Task: estimate the LDA result for GaAl2Sb3 (Cm) (remark: doubtful: it includes the strain energy of another functional's geometry).
Answer: formation energy -0.15 eV per atom

Q: What does HSE06@PBE give for AgBiS2 (R-3m)?
A: The computed band gap is 1.18 eV.
Measurements on AgBiS2 (cubic distorted rocksalt, Fm-3m) find an optical gap of 0.9 eV (bulk).